* CdCaO2 (P-4m2, #115): DFT (PBEsol) density 4.599 g/cm³, average distance from each atom to its closest neighbor 2.213 Å, lattice constant a 3.747 Å, mean Ca-site bond distance (CN = 4) 2.227 Å
* PbSrTiSnO6 (P4/mmm, #123): DFT (PBEsol) density 7.274 g/cm³, average distance from each atom to its closest neighbor 2.139 Å, lattice constant a 3.997 Å, lattice parameter c 15.93 Å, mean Ti-site bond distance (CN = 6) 1.973 Å
* Ag3NbSe4 (P-42m, #111): DFT (PBEsol) density 6.150 g/cm³, average distance from each atom to its closest neighbor 2.526 Å
* MoTe2 (Pnnm, #58): DFT (PBEsol) density 8.413 g/cm³, average distance from each atom to its closest neighbor 2.657 Å, lattice constant a 5.968 Å, unit cell dimension b 6.758 Å, lattice parameter c 3.437 Å, mean Mo-site bond distance (CN = 6) 2.684 Å [measured: MoTe2 (hexagonal, P63/mmc): density = 7.7 g/cm³ (298 K)]
* Mg3Hg3Se2Te4 (P3m1, #156): DFT (PBEsol) density 5.893 g/cm³, average distance from each atom to its closest neighbor 2.716 Å, lattice constant a 4.483 Å, lattice parameter c 21.74 Å, mean Mg-site bond distance (CN = 4) 2.702 Å
* Ba3ZrSn2O9 (Cmmm, #65): DFT (PBE) density 6.593 g/cm³, average distance from each atom to its closest neighbor 2.266 Å, lattice constant a 5.934 Å, unit cell dimension b 17.80 Å, lattice parameter c 4.219 Å, mean Sn-site bond distance (CN = 6) 2.099 Å
* Sr2ZrPbO6 (Pmm2): DFT (PBE) density 6.182 g/cm³, average distance from each atom to its closest neighbor 2.187 Å, lattice constant a 4.199 Å, unit cell dimension b 8.417 Å, lattice parameter c 4.329 Å, mean Pb-site bond distance (CN = 5) 2.139 Å
* wurtzite MgTe (P6_3mc, #186): DFT (PBE) density 3.659 g/cm³, average distance from each atom to its closest neighbor 2.817 Å, lattice constant a 4.607 Å, lattice parameter c 7.500 Å, mean Mg-site bond distance (CN = 4) 2.818 Å [measured: density = 3.85 g/cm³ (wurtzite), a = 4.52, c = 7.33 Å (wurtzite)]
* CdHgSe2 (P-4m2): DFT-LDA density 7.110 g/cm³, average distance from each atom to its closest neighbor 2.607 Å, lattice constant a 4.272 Å, lattice parameter c 6.026 Å, mean Se-site bond distance (CN = 4) 2.614 Å
* LiV2O4 (Fd-3m), -4.5% uniaxial strain along [001]: DFT (PBEsol) density 4.310 g/cm³, average distance from each atom to its closest neighbor 1.904 Å, minimum distance from V to its nearest neighbors 1.939 Å, longest V–neighbour distance in the first coordination sphere 1.965 Å, mean ε_trans 1.542 %
* NaInSe2 (R-3m): DFT (PBE) density 4.926 g/cm³, average distance from each atom to its closest neighbor 2.866 Å, lattice constant a 4.038 Å, lattice parameter c 21.18 Å, mean In-site bond distance (CN = 6) 2.804 Å [measured: a = 3.972, c = 20.89 Å (CsCl2I type)]
* MnFeCoSn (F-43m, #216), -2.25% uniaxial deformation along [110]: DFT (PBEsol) density 9.489 g/cm³, average distance from each atom to its closest neighbor 2.521 Å, minimum distance from Mn to its nearest neighbors 2.516 Å, longest Mn–neighbour distance in the first coordination sphere 2.566 Å, mean ε_trans 0.777 %